Relaxed structures from a DFT study of a Ga vacancy near the interface of Al2SiO5 on GaN(0001)

They can include metastable forms and reference structures, such as a clean host or a free molecule. Learned potentials proposed many of the starting structures, and made any amorphous part.

A periodic cell (Al30Ga74H4N75O76Si15, charge +1), relaxed in r2SCAN:
274
Lattice="11.4785 0 0 -0.4415 11.47 0 0.5053 -0.5656 23.5528" pbc="T T T"
N 3.568 0.859 0.022
N 4.123 9.227 0.001
N 0.427 1.623 0.066
N 2.662 3.898 0.101
N 4.925 6.153 0.06
N 10.281 7.821 0.1
N 7.203 8.529 0.125
N 0.978 10.096 0.065
N 9.352 10.831 0.095
N 8.01 5.556 0.167
Ga 8.447 0.708 0.505
Ga 5.364 1.431 0.491
Ga 10.662 2.983 0.648
Ga 7.536 3.709 0.552
Ga 4.466 4.392 0.638
Ga 1.401 5.258 0.636
Ga 9.84 5.983 0.635
Ga 3.664 7.45 0.574
Ga 5.844 9.815 0.594
Ga 2.807 10.495 0.605
Ga 2.209 2.117 0.679
Ga 6.582 6.783 0.737
Ga 0.591 8.292 0.69
Ga -0.356 11.338 0.728
Ga 8.918 9.042 0.753
N 8.476 0.706 2.485
N 5.368 1.419 2.463
N 7.492 3.758 2.518
N 5.872 9.935 2.547
N 2.27 2.13 2.597
N 10.665 2.985 2.593
N 1.493 5.26 2.582
N 9.761 6.033 2.595
N 0.643 8.269 2.621
N 2.773 10.547 2.566
N -0.347 11.344 2.644
N 8.941 9.07 2.667
N 6.416 6.864 2.772
N 3.928 7.454 2.753
Ga 5.654 3.274 3.068
Ga 2.861 3.93 3.115
Ga 6.722 0.239 3.182
Ga 3.632 0.881 3.188
Ga 0.504 1.688 3.249
Ga 8.868 2.495 3.174
Ga 11.147 4.763 3.213
Ga 7.944 5.517 3.218
Ga 4.155 9.365 3.234
Ga 9.344 10.897 3.236
N 5.001 6.486 3.286
Ga 1.996 6.993 3.271
Ga 10.297 7.796 3.251
Ga 7.13 8.657 3.26
Ga 1.014 10.086 3.253
N 4.989 6.443 4.866
N 5.812 3.291 5.047
N 6.727 0.243 5.136
N 3.631 0.96 5.14
N 8.918 2.506 5.123
N 2.769 4.025 5.085
N 11.156 4.788 5.149
N 8.043 5.564 5.145
N 0.542 1.726 5.189
N 1.899 7.085 5.19
N 10.285 7.854 5.186
N 7.18 8.673 5.188
N 4.095 9.428 5.173
N 0.999 10.142 5.193
N 9.374 10.928 5.175
Ga 7.579 3.767 5.743
Ga 4.522 4.588 5.661
Ga 6.738 6.877 5.729
Ga 11.586 -0.06 5.835
Ga 8.493 0.731 5.798
Ga 5.384 1.512 5.755
Ga 2.322 2.246 5.786
Ga 10.688 3.006 5.781
Ga 1.449 5.287 5.776
Ga 9.829 6.061 5.776
Ga 3.66 7.647 5.759
Ga 0.572 8.364 5.834
Ga 8.957 9.142 5.812
Ga 5.847 9.94 5.823
Ga 2.755 10.666 5.837
N 4.516 4.584 7.633
N 8.507 0.723 7.741
N 5.385 1.512 7.703
N 10.701 3.009 7.726
N 7.599 3.766 7.693
N 1.446 5.303 7.718
N 9.838 6.067 7.711
N 6.7 6.837 7.673
N 3.668 7.598 7.7
N 11.578 -0.064 7.794
N 2.317 2.245 7.754
N 0.583 8.386 7.779
N 8.947 9.126 7.756
N 5.837 9.917 7.759
N 2.755 10.652 7.79
Ga 6.723 0.251 8.346
Ga 5.817 3.302 8.329
Ga 8.052 5.567 8.286
Ga 3.648 0.964 8.403
Ga 0.534 1.733 8.386
Ga 8.94 2.512 8.368
Ga 2.773 4.045 8.361
Ga 11.162 4.788 8.351
Ga 4.954 6.322 8.388
Ga 1.908 7.085 8.372
Ga 10.288 7.85 8.367
Ga 7.164 8.618 8.356
Ga 4.08 9.365 8.425
Ga 9.359 10.903 8.431
Ga 0.998 10.169 8.479
N 8.076 5.579 10.212
N 6.717 0.265 10.264
N 0.512 1.722 10.348
N 8.953 2.524 10.326
N 5.812 3.306 10.28
N 2.756 4.037 10.334
N 11.177 4.782 10.298
N 4.945 6.291 10.339
N 1.911 7.082 10.305
N 10.318 7.837 10.299
N 7.15 8.596 10.292
N 3.647 0.948 10.37
N 4.076 9.327 10.375
N 9.316 10.885 10.405
N 0.988 10.198 10.487
Ga 7.597 3.826 10.84
Ga 9.836 6.063 10.847
Ga 5.41 1.506 10.925
Ga 2.296 2.238 10.878
Ga 1.443 5.329 10.948
Ga 6.725 6.807 10.882
Ga 0.594 8.347 10.942
Ga 5.853 9.917 10.892
Ga 11.496 -0.037 11.047
Ga 8.448 0.745 10.961
Ga 10.707 3.033 10.973
Ga 4.506 4.542 11.041
Ga 8.918 9.043 11.003
Ga 3.647 7.552 11.11
Ga 2.824 10.624 11.115
H 9.021 8.664 12.479
O 6.021 10.379 12.602
O 2.248 2.102 12.741
O 7.572 3.848 12.69
O 9.795 5.685 12.689
O 6.84 6.416 12.663
O 0.974 8.206 12.749
O 8.364 1.105 12.829
O 5.468 1.841 12.787
O 1.19 5.474 12.85
O 11.101 0.389 12.898
O 11.114 3.174 12.878
O 4.165 4.183 12.906
O 3.578 7.088 12.884
O 3.312 10.479 12.883
Al 7.126 2.279 13.408
Al 0.627 1.793 13.514
Al 11.145 4.85 13.483
Al 8.196 5.442 13.501
Al 3.878 2.249 13.593
Al 2.165 6.665 13.789
Al 9.518 0.191 13.877
O 8.149 10.102 14.004
Si 6.462 10.093 14.089
Si 0.563 8.837 14.182
Al 6.354 7.056 14.267
Si 4.288 4.775 14.444
Si 2.882 10.816 14.386
O 10.503 8.9 14.473
O 1.347 10.22 14.451
O 8.131 7.044 14.604
O 5.94 8.663 14.604
O 3.48 0.917 14.664
O 5.57 5.612 14.842
Al 8.843 8.641 14.84
O 8.761 4.482 14.871
O 7.134 2.399 15.084
O 4.113 3.258 15.125
O 2.952 5.511 15.097
O 1.165 7.55 15.075
O 6.492 -0.28 15.169
O 0.803 1.725 15.186
O 11.191 5.259 15.262
O 9.741 0.754 15.46
O 3.563 10.286 15.847
Si 9.763 4.759 16.032
Al 0.101 6.765 16.424
O 8.613 9.224 16.416
Al 1.077 0.85 16.587
Si 6.697 2.425 16.579
Al 5.626 -0.4 16.656
Al 3.676 2.366 16.714
O 5.333 1.501 16.843
O 10.095 3.38 16.88
O 0.77 10.597 16.895
Al 9.502 1.351 17.008
O 1.725 3.528 16.985
Al 2.758 5.024 16.961
O 9.69 6.112 16.964
O 6.614 3.874 17.234
O 2.707 0.988 17.309
O 1.457 6.187 17.418
O 11.156 8.163 17.388
Al 2.66 10.64 17.398
O 7.792 1.594 17.541
Al 11.691 3.256 17.744
O 4 3.859 17.728
O 3.89 6.598 17.701
O 6.701 6.763 17.753
Si 8.146 9.683 17.834
O 6.528 10.104 17.77
O 11.298 1.394 17.897
Si 0.394 9.428 17.973
O 9.366 -0.297 18.235
Al 8.428 6.726 18.226
O 2.027 9.05 18.199
O 4.216 10.785 18.228
Al 2.409 7.316 18.45
Si 5.31 6.871 18.536
Al 5.545 4.045 18.59
O 8.449 8.43 18.827
O 11.301 4.093 19.227
Al 5.439 10.027 19.232
O 11.249 10.187 19.223
Al 10.746 0.135 19.255
O 8.807 5.308 19.289
O 4.968 8.264 19.325
Al 7.53 1.684 19.395
O 9.14 2.536 19.498
O 6.184 2.777 19.646
O 5.364 5.545 19.563
Si 9.729 4.088 19.698
O 7.109 0.021 19.987
O 2.093 6.931 20.058
O 10.659 0.875 20.914
O 5.339 9.976 21.112
O 1.75 -0.401 21.328
O 1.389 2.533 21.323
O 10.085 3.822 21.332
O 2.313 4.688 21.334
O 7.635 1.928 21.363
O 4.587 2.58 21.421
O 9.382 7.232 21.358
O 6.338 7.42 21.408
O 2.919 8.989 21.413
O 8.022 9.763 21.392
Al 9.41 2.13 21.537
Si 6.218 2.887 21.508
O 6.687 4.43 21.527
Al 5.641 5.803 21.48
O 0.333 6.026 21.515
Si 2.392 6.319 21.512
Al 4.602 8.378 21.547
O 0.21 8.632 21.471
Si 6.754 10.737 21.497
Al 0.44 4.206 21.566
O 4.039 6.62 21.559
Al 0.805 0.951 21.762
Al 3.026 3.16 21.797
Al 7.914 8.052 21.761
Si 1.509 9.559 21.84
Si 10.874 7.295 21.896
H 4.018 0.281 22.554
H 9.861 10.182 22.629
H 8.433 5.058 22.701
N 7.173 -0.39 23.268
N 9.439 1.92 23.439
N 6.29 2.63 23.428
N 2.324 6.481 23.427
N 11.666 4.154 23.529

A periodic cell (Al30Ga74H4N75O76Si15, charge +1), relaxed in r2SCAN:
274
Lattice="11.4785 0 0 -0.4415 11.47 0 0.5053 -0.5656 23.5528" pbc="T T T"
N 7.308 8.642 0.049
N 4.168 9.278 0.001
N 3.626 0.924 0.062
N 0.518 1.687 0.068
N 2.778 3.996 0.15
N 8.134 5.59 0.093
N 5.122 6.329 0.073
N 10.353 7.87 0.062
N 1.043 10.148 0.055
N 9.432 10.917 0.067
Ga 8.488 0.753 0.492
Ga 5.412 1.526 0.523
Ga 7.608 3.771 0.542
Ga 10.716 3.014 0.644
Ga 9.941 6.027 0.598
Ga 3.733 7.495 0.583
Ga 5.899 9.851 0.563
Ga 2.865 10.548 0.615
Ga 2.291 2.206 0.711
Ga 4.573 4.609 0.658
Ga 1.451 5.297 0.66
Ga 0.652 8.341 0.669
Ga 9.016 9.124 0.703
Ga -0.28 11.401 0.721
Ga 6.822 6.89 0.759
N 8.474 0.717 2.474
N 5.403 1.52 2.507
N 7.586 3.839 2.511
N 5.896 9.841 2.53
N 2.328 2.201 2.636
N 10.684 2.977 2.59
N 1.385 5.272 2.603
N 9.86 6.069 2.551
N 0.646 8.323 2.599
N 9.019 9.129 2.616
N 2.83 10.551 2.581
N -0.304 11.383 2.638
N 4.451 4.801 2.74
N 3.756 7.271 2.731
Ga 8.028 5.671 3.098
Ga 7.235 8.501 3.109
Ga 6.727 0.196 3.168
Ga 3.67 0.907 3.215
Ga 8.894 2.508 3.168
Ga 5.84 3.338 3.193
Ga 2.698 4.021 3.248
Ga 11.107 4.759 3.225
Ga 10.328 7.834 3.218
Ga 4.164 9.252 3.211
Ga 9.37 10.926 3.22
Ga 0.537 1.709 3.256
N 4.769 6.221 3.26
Ga 1.88 6.993 3.284
Ga 1.043 10.112 3.251
N 4.812 6.243 4.852
N 6.702 0.176 5.12
N 8.892 2.47 5.118
N 5.804 3.237 5.124
N 8 5.545 5.063
N 7.131 8.566 5.073
N 4.059 9.326 5.147
N 3.615 0.917 5.163
N 0.509 1.687 5.197
N 2.675 3.964 5.183
N 11.094 4.753 5.164
N 1.808 7.04 5.206
N 10.251 7.831 5.159
N 0.977 10.115 5.191
N 9.343 10.889 5.16
Ga 6.64 6.787 5.648
Ga 7.575 3.752 5.742
Ga 4.445 4.481 5.728
Ga 11.552 -0.1 5.834
Ga 8.464 0.691 5.787
Ga 5.375 1.447 5.776
Ga 2.278 2.179 5.83
Ga 10.655 2.969 5.792
Ga 1.372 5.254 5.827
Ga 9.775 6.047 5.756
Ga 3.581 7.552 5.751
Ga 0.521 8.345 5.842
Ga 8.898 9.09 5.763
Ga 5.824 9.853 5.76
Ga 2.743 10.607 5.827
N 6.638 6.781 7.617
N 8.471 0.684 7.731
N 5.357 1.457 7.717
N 10.666 2.968 7.736
N 7.573 3.734 7.691
N 4.468 4.515 7.677
N 9.789 6.036 7.696
N 3.62 7.541 7.694
N 8.895 9.083 7.716
N 5.804 9.861 7.709
N 11.541 -0.106 7.794
N 2.278 2.188 7.789
N 1.394 5.263 7.757
N 0.538 8.353 7.784
N 2.727 10.602 7.784
Ga 6.692 0.188 8.334
Ga 5.793 3.249 8.34
Ga 8.004 5.538 8.274
Ga 7.119 8.559 8.318
Ga 3.62 0.909 8.417
Ga 0.491 1.687 8.403
Ga 8.903 2.471 8.37
Ga 2.721 3.995 8.388
Ga 11.106 4.753 8.362
Ga 4.91 6.269 8.384
Ga 1.86 7.048 8.384
Ga 10.239 7.819 8.356
Ga 4.051 9.31 8.404
Ga 9.318 10.857 8.416
Ga 0.966 10.131 8.48
N 8.037 5.546 10.203
N 6.683 0.216 10.255
N 8.915 2.485 10.329
N 5.783 3.262 10.288
N 11.133 4.749 10.307
N 4.911 6.249 10.336
N 1.872 7.047 10.314
N 10.277 7.807 10.292
N 7.113 8.551 10.257
N 3.615 0.904 10.383
N 0.473 1.685 10.362
N 2.716 3.997 10.354
N 4.046 9.284 10.358
N 9.281 10.848 10.395
N 0.956 10.162 10.491
Ga 7.566 3.793 10.842
Ga 9.795 6.035 10.846
Ga 5.382 1.461 10.93
Ga 2.261 2.195 10.888
Ga 6.688 6.772 10.878
Ga 0.554 8.313 10.945
Ga 5.821 9.869 10.878
Ga 8.41 0.704 10.959
Ga 10.667 2.999 10.983
Ga 4.473 4.5 11.041
Ga 1.403 5.293 10.957
Ga 8.873 9.008 10.99
Ga 11.459 -0.074 11.052
Ga 3.614 7.514 11.105
Ga 2.797 10.577 11.118
H 8.953 8.649 12.471
O 6.027 10.314 12.588
O 2.214 2.086 12.749
O 7.549 3.83 12.693
O 9.768 5.674 12.691
O 6.821 6.41 12.663
O 8.329 1.075 12.828
O 5.442 1.811 12.79
O 0.942 8.173 12.753
O 11.069 0.364 12.904
O 11.077 3.152 12.886
O 4.144 4.154 12.911
O 1.165 5.447 12.859
O 3.555 7.061 12.88
O 3.304 10.41 12.881
Al 7.097 2.258 13.41
Al 0.595 1.774 13.519
Al 11.114 4.831 13.49
Al 8.171 5.428 13.504
Al 3.85 2.23 13.602
Al 2.142 6.645 13.789
Al 9.487 0.171 13.882
O 8.127 10.081 14.033
Si 6.438 10.068 14.091
Si 0.54 8.814 14.184
Al 6.331 7.044 14.272
Si 4.273 4.754 14.444
O 1.324 10.2 14.441
Si 2.867 10.78 14.377
O 10.481 8.872 14.479
O 3.451 0.879 14.636
O 8.106 7.029 14.613
O 5.915 8.647 14.629
O 5.562 5.585 14.835
O 8.766 4.476 14.866
Al 8.824 8.621 14.865
O 6.458 -0.28 15.144
O 7.113 2.405 15.084
O 4.085 3.242 15.136
O 2.951 5.512 15.102
O 1.153 7.538 15.083
O 0.773 1.728 15.195
O 11.197 5.246 15.271
O 9.716 0.745 15.46
O 3.549 10.272 15.847
Si 9.762 4.758 16.031
Al 0.108 6.758 16.444
O 8.628 9.198 16.45
Al 5.612 -0.372 16.646
Al 1.073 0.821 16.57
Si 6.683 2.449 16.581
Al 3.632 2.413 16.762
O 5.317 1.529 16.852
O 10.104 3.369 16.86
O 0.767 10.575 16.887
Al 9.502 1.37 17.001
O 1.789 3.517 16.969
Al 2.791 5.055 16.968
O 9.696 6.116 16.96
O 6.622 3.902 17.23
O 2.697 0.982 17.302
O 1.481 6.193 17.435
O 11.165 8.146 17.427
Al 2.661 10.638 17.398
O 7.793 1.628 17.54
Al 0.245 3.247 17.69
O 3.92 6.633 17.701
O 6.728 6.802 17.745
O 4.022 3.904 17.758
O 6.541 10.142 17.77
O 11.313 1.396 17.881
Si 8.153 9.706 17.852
Si 0.398 9.425 17.99
O 9.378 -0.274 18.239
Al 8.45 6.757 18.234
O 2.033 9.06 18.218
O 4.218 10.806 18.22
Si 5.341 6.918 18.538
Al 2.437 7.332 18.461
Al 5.577 4.101 18.603
O 8.446 8.461 18.866
O 11.333 4.111 19.15
Al 5.453 10.079 19.231
O 11.257 10.204 19.229
Al 10.765 0.161 19.256
O 8.847 5.336 19.295
O 4.991 8.313 19.323
Al 7.544 1.743 19.39
O 9.164 2.565 19.506
O 5.415 5.604 19.573
O 6.215 2.844 19.665
Si 9.786 4.115 19.676
O 7.1 0.095 19.974
O 2.179 6.95 20.079
O 10.722 0.921 20.91
O 5.383 10.033 21.114
O 1.807 -0.359 21.316
O 1.472 2.58 21.334
O 10.17 3.842 21.302
O 9.456 7.319 21.308
O 7.667 1.967 21.389
O 2.394 4.726 21.355
O 6.419 7.517 21.359
O 0.298 8.662 21.446
O 2.985 9.031 21.402
O 8.079 9.894 21.366
Al 9.458 2.167 21.525
O 4.645 2.569 21.461
Si 6.259 2.935 21.536
O 6.727 4.474 21.539
Al 5.758 5.896 21.506
O 0.367 6.041 21.488
Si 2.492 6.351 21.532
Al 4.665 8.43 21.542
Si 6.781 10.83 21.492
Al 0.514 4.239 21.582
O 4.132 6.66 21.59
Al 7.998 8.167 21.681
Al 0.875 1 21.758
Al 3.104 3.205 21.842
Si 1.578 9.604 21.829
Si 10.944 7.333 21.859
H 4.078 0.355 22.594
H 8.546 5.083 22.63
H 9.94 10.283 22.6
N 7.201 -0.32 23.275
N 9.494 1.962 23.43
N 2.392 6.516 23.431
N 6.334 2.735 23.487
N 11.743 4.176 23.517

A periodic cell (Al30Ga74H4N75O76Si15, charge +1), relaxed in r2SCAN:
274
Lattice="11.4785 0 0 -0.4415 11.47 0 0.5053 -0.5656 23.5528" pbc="T T T"
Ga 3.661 7.447 0.046
N 7.265 8.576 0.019
N 3.617 0.864 0.058
N 0.485 1.623 0.064
N 2.698 3.918 0.061
N 8.088 5.525 0.067
N 10.328 7.809 0.076
N 1.041 10.086 0.062
N 9.416 10.838 0.074
Ga 8.491 0.695 0.491
Ga 5.413 1.467 0.504
Ga 7.583 3.712 0.541
Ga 5.886 9.792 0.547
Ga 10.703 2.968 0.64
Ga 4.518 4.468 0.629
Ga 1.428 5.232 0.622
Ga 9.88 5.964 0.615
Ga 2.864 10.492 0.62
Ga 2.267 2.149 0.684
Ga 6.707 6.797 0.684
Ga 0.631 8.283 0.683
Ga 8.96 9.046 0.716
Ga -0.297 11.337 0.724
N 8.521 0.667 2.479
N 5.437 1.405 2.485
N 7.621 3.72 2.507
N 4.475 4.367 2.508
N 5.922 9.865 2.527
N 2.3 2.105 2.61
N 10.717 2.941 2.591
N 1.457 5.234 2.578
N 9.871 6.003 2.572
N 6.85 6.849 2.553
N 0.721 8.241 2.626
N 9.04 9.092 2.631
N 2.853 10.488 2.599
N -0.282 11.318 2.644
Ga 5.831 3.26 3.13
Ga 8.021 5.529 3.148
Ga 6.77 0.195 3.167
Ga 3.689 0.894 3.189
Ga 0.547 1.655 3.25
Ga 8.923 2.461 3.165
Ga 2.798 3.932 3.163
Ga 11.147 4.722 3.216
Ga 10.321 7.772 3.223
Ga 7.226 8.552 3.177
Ga 9.399 10.88 3.224
Ga 4.272 9.393 3.335
Ga 1.065 10.061 3.266
Ga 1.904 6.881 3.382
N 4.293 6.956 3.813
N 4.797 6.447 4.899
N 6.72 0.215 5.136
N 8.911 2.482 5.127
N 5.813 3.282 5.111
N 2.687 3.994 5.136
N 8.009 5.548 5.128
N 7.157 8.656 5.142
N 3.629 0.958 5.154
N 0.527 1.696 5.2
N 11.121 4.764 5.165
N 10.253 7.835 5.173
N 4.067 9.423 5.241
N 0.992 10.124 5.211
N 9.369 10.907 5.173
N 1.811 7.069 5.277
Ga 4.437 4.511 5.694
Ga 6.712 6.876 5.682
Ga 11.566 -0.079 5.845
Ga 8.488 0.711 5.795
Ga 5.388 1.493 5.773
Ga 2.292 2.217 5.811
Ga 10.671 2.977 5.79
Ga 7.581 3.76 5.756
Ga 1.39 5.243 5.845
Ga 9.79 6.045 5.773
Ga 8.926 9.122 5.793
Ga 5.863 9.918 5.838
Ga 3.48 7.737 5.922
Ga 0.493 8.371 5.871
Ga 2.727 10.693 5.867
N 6.662 6.818 7.65
N 8.489 0.704 7.745
N 5.368 1.488 7.722
N 10.682 2.989 7.74
N 7.587 3.75 7.71
N 4.481 4.556 7.662
N 9.812 6.056 7.717
N 8.917 9.107 7.748
N 11.556 -0.083 7.808
N 2.293 2.222 7.782
N 1.411 5.285 7.772
N 3.622 7.591 7.792
N 0.548 8.378 7.812
N 5.818 9.898 7.77
N 2.731 10.64 7.817
Ga 5.803 3.282 8.338
Ga 8.022 5.556 8.283
Ga 6.71 0.234 8.357
Ga 3.631 0.953 8.428
Ga 0.509 1.713 8.405
Ga 8.92 2.492 8.377
Ga 2.744 4.021 8.394
Ga 11.12 4.768 8.375
Ga 4.936 6.293 8.4
Ga 1.848 7.064 8.429
Ga 10.249 7.837 8.384
Ga 7.141 8.591 8.355
Ga 9.335 10.882 8.436
Ga 4.065 9.374 8.466
Ga 0.972 10.159 8.508
N 8.052 5.569 10.213
N 6.697 0.249 10.274
N 8.931 2.507 10.336
N 5.793 3.291 10.288
N 11.148 4.768 10.319
N 4.924 6.276 10.349
N 1.881 7.067 10.345
N 10.291 7.827 10.317
N 7.127 8.578 10.289
N 3.626 0.934 10.392
N 0.489 1.708 10.366
N 2.732 4.022 10.36
N 4.058 9.317 10.401
N 9.294 10.869 10.414
N 0.967 10.185 10.513
Ga 7.578 3.815 10.843
Ga 5.392 1.492 10.937
Ga 2.273 2.222 10.895
Ga 9.808 6.052 10.858
Ga 6.703 6.794 10.891
Ga 5.838 9.901 10.9
Ga 8.427 0.73 10.972
Ga 10.68 3.018 10.99
Ga 4.488 4.526 11.05
Ga 1.416 5.308 10.972
Ga 0.565 8.336 10.969
Ga 8.888 9.03 11.015
Ga 11.471 -0.049 11.063
Ga 3.629 7.537 11.125
Ga 2.804 10.613 11.139
H 8.972 8.653 12.491
O 6.031 10.356 12.605
O 7.557 3.846 12.692
O 9.777 5.686 12.7
O 6.826 6.42 12.673
O 8.345 1.098 12.838
O 5.45 1.833 12.795
O 2.228 2.102 12.755
O 0.974 8.191 12.769
O 11.082 0.384 12.91
O 11.091 3.167 12.89
O 4.156 4.176 12.912
O 1.174 5.465 12.869
O 3.571 7.078 12.897
O 3.316 10.457 12.896
Al 7.107 2.276 13.409
Al 0.608 1.79 13.524
Al 11.124 4.844 13.494
Al 8.178 5.439 13.51
Al 3.862 2.251 13.605
Al 2.149 6.667 13.796
Al 9.501 0.192 13.891
O 8.141 10.101 14.028
Si 6.455 10.089 14.099
Si 0.556 8.836 14.196
Al 6.341 7.059 14.279
Si 4.281 4.776 14.446
O 1.334 10.225 14.446
Si 2.874 10.812 14.389
O 10.494 8.89 14.469
O 8.117 7.04 14.615
O 5.932 8.665 14.629
O 3.461 0.912 14.66
O 5.565 5.607 14.846
Al 8.837 8.634 14.85
O 8.765 4.481 14.871
O 7.112 2.42 15.079
O 4.093 3.263 15.133
O 2.95 5.519 15.098
O 1.161 7.556 15.093
O 6.476 -0.262 15.153
O 0.788 1.733 15.195
O 11.195 5.256 15.268
O 9.733 0.762 15.468
O 3.556 10.288 15.847
Si 9.764 4.761 16.033
Al 0.098 6.761 16.433
O 8.645 9.208 16.433
Al 5.616 -0.369 16.642
Al 1.067 0.832 16.578
Si 6.681 2.446 16.576
Al 3.638 2.396 16.738
O 5.313 1.527 16.837
O 10.108 3.38 16.869
O 0.759 10.585 16.882
Al 9.5 1.371 17.013
O 1.766 3.512 16.966
Al 2.774 5.032 16.95
O 9.696 6.121 16.957
O 6.615 3.899 17.227
O 2.694 0.984 17.31
O 1.473 6.181 17.404
O 11.172 8.147 17.422
Al 2.664 10.65 17.399
O 7.782 1.604 17.519
Al 0.238 3.246 17.714
O 4.008 3.89 17.74
O 3.916 6.644 17.673
O 6.541 10.111 17.746
O 6.717 6.798 17.761
Si 8.159 9.695 17.837
O 11.311 1.395 17.887
Si 0.397 9.431 17.981
O 9.375 -0.284 18.23
Al 8.446 6.742 18.233
O 2.037 9.07 18.194
O 4.226 10.808 18.215
Al 2.422 7.338 18.4
Si 5.321 6.901 18.53
Al 5.559 4.059 18.596
O 8.456 8.446 18.843
O 11.328 4.101 19.184
Al 5.476 10.099 19.215
O 11.257 10.196 19.226
Al 10.755 0.147 19.252
O 8.833 5.311 19.274
O 4.964 8.302 19.338
Al 7.55 1.708 19.375
O 9.17 2.537 19.443
O 6.199 2.781 19.623
O 5.362 5.574 19.554
Si 9.759 4.083 19.663
O 7.121 0.046 19.943
O 2.138 6.949 20.007
O 10.689 0.881 20.907
O 5.374 10.028 21.085
O 1.775 -0.403 21.325
O 7.678 1.918 21.33
O 1.42 2.521 21.296
O 10.124 3.806 21.293
O 2.35 4.668 21.254
O 9.441 7.26 21.306
O 6.379 7.449 21.315
O 8.064 9.822 21.332
O 4.625 2.558 21.407
Si 2.335 6.292 21.446
Al 4.645 8.413 21.355
O 2.965 9.022 21.355
Al 9.445 2.121 21.538
Si 6.254 2.882 21.522
Al 0.474 4.173 21.544
O 6.742 4.419 21.461
Al 5.722 5.811 21.451
O 0.389 6.019 21.467
O 0.282 8.616 21.46
Si 6.792 10.786 21.478
O 4.045 6.644 21.557
Al 7.964 8.1 21.68
Al 0.836 0.949 21.764
Al 3.064 3.15 21.774
Si 1.564 9.564 21.832
Si 10.92 7.294 21.876
H 4.071 0.279 22.589
H 8.553 4.976 22.6
H 9.928 10.202 22.607
N 7.207 -0.377 23.257
N 2.294 6.456 23.347
N 9.484 1.904 23.428
N 6.333 2.655 23.401
N 11.703 4.135 23.496
N 5.53 5.634 23.495
N 4.662 8.692 23.497
